Computed values

- hexagonal F1 La1 O3 Si1 [#190], at a temperature of 300 K: r2SCAN meta-GGA lattice thermal conductivity (a) 2.1 W/(m K), lattice thermal conductivity (b) 2.1 W/(m K), lattice thermal conductivity (c) 1.9 W/(m K)
- TiVO4 [Pmn21], at 600 K: r2SCAN+U lattice thermal conductivity 5.8 W/(m K), isotopically pure lattice thermal conductivity 5.9 W/(m K), lattice thermal conductivity in 100 nm grains 4.7 W/(m K), lattice thermal diffusivity 1.7 mm²/s, isochoric heat capacity 3.35 MJ/(m³ K), heat capacity weighted anharmonic linewidth percent of frequency 5.5
- rhombohedral copper gallium fluoride CuGaF6 [#148], at a temperature of 600 K: r2SCAN meta-GGA lattice thermal conductivity 6.4 W/(m K), isotopically pure lattice thermal conductivity 6.4 W/(m K), lattice thermal conductivity in 100 nm grains 5.2 W/(m K), lattice thermal diffusivity 1.8 mm²/s, isochoric heat capacity 3.52 MJ/(m³ K), heat capacity weighted anharmonic linewidth percent of frequency 3.9
- orthorhombic potassium sodium telluride KNaTe [#62], at a temperature of 300 K: r2SCAN+rVV10 lattice thermal conductivity (a) 1.2 W/(m K), lattice thermal conductivity (b) 1.5 W/(m K), lattice thermal conductivity (c) 1.3 W/(m K)
- Bi4Ti3O12 [Pc], at 300 K: r2SCAN meta-GGA lattice thermal conductivity 1.3 W/(m K), isotopically pure lattice thermal conductivity 1.3 W/(m K), lattice thermal conductivity in 100 nm grains 1.3 W/(m K), lattice thermal diffusivity 0.51 mm²/s, isochoric heat capacity 2.58 MJ/(m³ K), heat capacity weighted anharmonic linewidth percent of frequency 6.6
- perovskite SrBiO3, at a temperature of 300 K: r2SCAN meta-GGA lattice thermal conductivity 1.9 W/(m K), isotopically pure lattice thermal conductivity 1.9 W/(m K), lattice thermal conductivity in 100 nm grains 1.6 W/(m K), lattice thermal diffusivity 0.81 mm²/s, isochoric heat capacity 2.33 MJ/(m³ K), heat capacity weighted anharmonic linewidth percent of frequency 5.6
- orthorhombic magnesium cadmium zinc oxide Mg14CdZnO16 [#47], at a temperature of 300 K: r2SCAN meta-GGA lattice thermal conductivity (a) 18 W/(m K), lattice thermal conductivity (b) 16 W/(m K), lattice thermal conductivity (c) 15 W/(m K)
- tetragonal As1 O1 Sb1 Sr4 [#107], at a temperature of 300 K: r2SCAN+rVV10 lattice thermal conductivity 2.0 W/(m K), isotopically pure lattice thermal conductivity 2.0 W/(m K), lattice thermal conductivity in 100 nm grains 1.5 W/(m K), lattice thermal diffusivity 1.5 mm²/s, isochoric heat capacity 1.36 MJ/(m³ K), heat capacity weighted anharmonic linewidth percent of frequency 2.9
- tetragonal silver gallium aluminum sulfide Ag2GaAlS4 [#82], at a temperature of 300 K: r2SCAN meta-GGA lattice thermal conductivity 0.92 W/(m K), isotopically pure lattice thermal conductivity 0.93 W/(m K), lattice thermal conductivity in 100 nm grains 0.74 W/(m K), lattice thermal diffusivity 0.53 mm²/s, isochoric heat capacity 1.73 MJ/(m³ K), heat capacity weighted anharmonic linewidth percent of frequency 3.8
- Ca2Ta2O7 [C2/m], at 300 K: r2SCAN meta-GGA lattice thermal conductivity (a) 5.7 W/(m K), lattice thermal conductivity (b) 4.3 W/(m K), lattice thermal conductivity (c) 5.0 W/(m K)
- half-Heusler ThRhSb, at a temperature of 600 K: r2SCAN+rVV10 lattice thermal conductivity 2.0 W/(m K), isotopically pure lattice thermal conductivity 2.0 W/(m K), lattice thermal conductivity in 100 nm grains 1.7 W/(m K), lattice thermal diffusivity 1.2 mm²/s, isochoric heat capacity 1.66 MJ/(m³ K), heat capacity weighted anharmonic linewidth percent of frequency 3.4
- hexagonal As4 Ca3 P2 Sr3 [#189], at a temperature of 600 K: r2SCAN+rVV10 lattice thermal conductivity 1.7 W/(m K), isotopically pure lattice thermal conductivity 1.8 W/(m K), lattice thermal conductivity in 100 nm grains 1.3 W/(m K), lattice thermal diffusivity 1.2 mm²/s, isochoric heat capacity 1.48 MJ/(m³ K), heat capacity weighted anharmonic linewidth percent of frequency 5.1